rev-vdW-DF2 predicts that CH3C(CH3)OH* → CH3C(CH3)O* + H* on Co(0001) (remark: this method missed its lab check) has a forward barrier Ea,fwd, referenced to the adsorbed reactant of 0.69 eV. r2SCAN+rVV10//rev-vdW-DF2 predicts that WOCl3* → WCl3* + O* on W(110) (remark: the same calculation in rev-vdW-DF2 missed its lab check; the saddle has no imaginary mode on a rigid slab; further bonds break past the saddle) has a forward barrier Ea,fwd, referenced to the adsorbed reactant of 0.57 eV. RPBE//rev-vdW-DF2 predicts that CH2C(O)CHC(CH2)O* → CH2C(O)CHC(CH)O* + H* on Rh(111) has a forward barrier Ea,fwd, referenced to the adsorbed reactant of 0.99 eV. rev-vdW-DF2 predicts that MoHO2F* → MoO2F* + H* on Mo(110) (remark: this method missed its lab check) has a forward barrier Ea,fwd, referenced to the adsorbed reactant of 0.17 eV. rev-vdW-DF2 predicts that the elementary step Al(CH3)Cl2* → AlCl2* + CH3* on IrAl(110) with mixed Al/Ir termination (remark: this method missed its lab check; an earlier saddle may be higher; only an estimate, as no saddle converged) has a forward barrier Ea,fwd, referenced to the adsorbed reactant of 0.11 eV and a transition-state energy relative to the gas-phase reactant of -1.83 eV. rev-vdW-DF2 gives the reaction Ni(EtCp)* → Ni* + (EtCp)* on Ni-terminated δ-Ni2Si(100) (axes b < a < c) (remark: this method missed its lab check) a forward barrier Ea,fwd, referenced to the adsorbed reactant of 0.77 eV. RPBE//rev-vdW-DF2 predicts that the surface reaction CNH2_ads → NH2_ads + C_ads at the Al/Rh-terminated (110) surface of RhAl has a forward barrier Ea,fwd, referenced to the adsorbed reactant of 1.71 eV. r2SCAN+rVV10//rev-vdW-DF2 predicts that Al(C2H5)3F(ads) → Al(C2H5)2F(ads) + C2H5(ads) on γ-TiAl(110) with Al termination (remark: the same calculation in rev-vdW-DF2 missed its lab check; the slab's lower magnetic state isn't used) has a forward barrier Ea,fwd, referenced to the adsorbed reactant of 0.69 eV. rev-vdW-DF2 predicts that the formation of Mo(C6H6)(NH2)* and H* from Mo(C6H6)(NH3)* on the Mo/N-terminated β-Mo2N(001) slab (remark: this method missed its lab check; close to its periodic image, so may depend on the cell's size) has a forward barrier Ea,fwd, referenced to the adsorbed reactant of 0.91 eV. r2SCAN+rVV10//rev-vdW-DF2 predicts that the reaction MoO(OH)* → MoO* + OH* on Si-terminated Mo3Si(110) (remark: the same calculation in rev-vdW-DF2 missed its lab check) has a forward barrier Ea,fwd, referenced to the adsorbed reactant of 0.83 eV. rev-vdW-DF2 predicts that HCHO* dissociation to HCO* + H* on CH/Ir(111) with 3.9 CH species/nm² (in-plane cell area 1.03 nm²) (remark: this method missed its lab check on clean surfaces' barriers; the saddle is mainly another motion than the bond's breaking) has a forward barrier Ea,fwd, referenced to the adsorbed reactant of 0.13 eV and an ETS − E(separately adsorbed products) of 0.70 eV. r2SCAN+rVV10//rev-vdW-DF2 predicts that the reaction Al(CH3CH(CH2)CH3)2Cl* → Al(CH3CH(CH2)CH3)Cl* + CH3CH(CH2)CH3* on Al/Sc-terminated Al3Sc(111) (remark: the same calculation in rev-vdW-DF2 missed its lab check) has a forward barrier Ea,fwd, referenced to the adsorbed reactant of 0.64 eV and a transition-state energy relative to the gas-phase reactant of -1.32 eV. rev-vdW-DF2 gives HCHO* → HCO* + H* on Pt(111) (remark: this method missed its lab check) a forward barrier Ea,fwd, referenced to the adsorbed reactant of 0.16 eV and a transition-state energy relative to the gas-phase reactant of -0.55 eV. rev-vdW-DF2 predicts that Si3H8(ads) → SiH3SiH2(ads) + SiH3(ads) on TaSi2(10-12) with Si termination (remark: this method missed its lab check; the barrier may be too low, as DFT didn't follow the whole path; it probably has a faster way to split; an earlier saddle may be higher; the top lies below the separated reactants or products) has a forward barrier Ea,fwd, referenced to the adsorbed reactant of -0.09 eV and a transition-state energy relative to the gas-phase reactant of -1.24 eV. r2SCAN+rVV10//rev-vdW-DF2 predicts that the reaction Ru(C2H5)Cp(CO)2* → Ru(C2H5)Cp(CO)* + CO* on Ru(0001) precovered with 10.1 H per nm² (1.59 nm² cell) (remark: the same calculation in rev-vdW-DF2 missed its lab check on clean surfaces' barriers; the search may have missed a lower arrangement of the layer) has a forward barrier Ea,fwd, referenced to the adsorbed reactant of 0.15 eV, a transition-state energy relative to the gas-phase reactant of -2.76 eV and an ETS(covered) − ETS(clean), both relative to the gas phase of 0.40 eV. optB88-vdW//rev-vdW-DF2 gives the dissociation step *CH2C(CH)O → *CHCO + *CH2 on the (111) facet of Cu (remark: the same calculation in rev-vdW-DF2 missed its lab check) a forward barrier Ea,fwd, referenced to the adsorbed reactant of 0.99 eV. optB88-vdW//rev-vdW-DF2 predicts that the reaction CH3Cl* → CH3* + Cl* on Al-terminated RuAl(100) (remark: the same calculation in rev-vdW-DF2 missed its lab check) has a forward barrier Ea,fwd, referenced to the adsorbed reactant of 0.26 eV and a transition-state energy relative to the gas-phase reactant of -0.15 eV. optB88-vdW//rev-vdW-DF2 gives the reaction Cu(P(CH3)3)(Cp)* → Cu(cyclo[CCHCHCHCH])(P(CH3)3)* + H* on Al-terminated θ-CuAl2(001) (remark: the same calculation in rev-vdW-DF2 missed its lab check) a forward barrier Ea,fwd, referenced to the adsorbed reactant of 1.09 eV and a transition-state energy relative to the gas-phase reactant of -0.85 eV. rev-vdW-DF2 predicts that Hf(NH2)* → Hf* + NH2* on the Hf/N-terminated HfN(100) surface (remark: this method missed its lab check; the program warned about an electronic state) has a forward barrier Ea,fwd, referenced to the adsorbed reactant of 1.21 eV. RPBE//rev-vdW-DF2 gives dissociation of adsorbed CHOH into COH* and H* on Si-terminated t-MoSi2(112) (tetragonal) (remark: the surface itself rearranges) a forward barrier Ea,fwd, referenced to the adsorbed reactant of 1.15 eV. r2SCAN+rVV10//rev-vdW-DF2 gives the elementary step SiCl2I2* + * → SiCl2I* + I* on NiSi2(111) with Si termination (remark: the same calculation in rev-vdW-DF2 missed its lab check) a forward barrier Ea,fwd, referenced to the adsorbed reactant of 0.47 eV and a transition-state energy relative to the gas-phase reactant of -0.14 eV. RPBE//rev-vdW-DF2 predicts that the reaction Ta(Cp)* → Ta(cyclo[CCHCHCHCH])* + H* on N-terminated ε-TaN(10-11) has a forward barrier Ea,fwd, referenced to the adsorbed reactant of 0.75 eV. r2SCAN+rVV10//rev-vdW-DF2 predicts that the surface step SiCl3OC(CH3)(CHC(CH3)(O))* → SiCl2OC(CH3)(CHC(CH3)(O))* + Cl* on the Ni/Si-terminated NiSi(111) surface (remark: the same calculation in rev-vdW-DF2 missed its lab check; a lower, chelated state may have been missed; the saddle is mainly another motion than the bond's breaking) has a forward barrier Ea,fwd, referenced to the adsorbed reactant of 0.91 eV. RPBE//rev-vdW-DF2 gives the reaction Ni(C2H5)Cl* → NiCl* + C2H5* on Ni(111) a forward barrier Ea,fwd, referenced to the adsorbed reactant of 0.55 eV. rev-vdW-DF2 predicts that the fragmentation of CH2C* into surface-bound CH2 and C on the silicon/titanium-terminated (131) plane of C54 TiSi2 (unit cell with a < b < c) (remark: this method missed its lab check) has a forward barrier Ea,fwd, referenced to the adsorbed reactant of 1.65 eV. rev-vdW-DF2 predicts that the reaction SiClF* → SiCl* + F* on Si-terminated CoSi2(111) (remark: this method missed its lab check) has a forward barrier Ea,fwd, referenced to the adsorbed reactant of 0.93 eV. optB88-vdW//rev-vdW-DF2 gives the elementary step cyclo[C(CH2CH3)(SiH2)CHCHCHCH]* ⟶ cyclo[C(CH2CH3)(SiH)CHCHCHCH]* + H* on the Ru/Si-terminated (110) facet of RuSi in the CsCl structure (remark: the same calculation in rev-vdW-DF2 missed its lab check) a forward barrier Ea,fwd, referenced to the adsorbed reactant of 0.55 eV. rev-vdW-DF2 predicts that the reaction Ti(NH2)I* → TiI* + NH2* on N/Ti-terminated TiN(100) (remark: this method missed its lab check) has a forward barrier Ea,fwd, referenced to the adsorbed reactant of 1.98 eV. rev-vdW-DF2 gives the dissociation of adsorbed CH3CH into adsorbed CH3C and H on the Al/Ni-terminated NiAl(110) surface (remark: this method missed its lab check) a forward barrier Ea,fwd, referenced to the adsorbed reactant of 0.34 eV.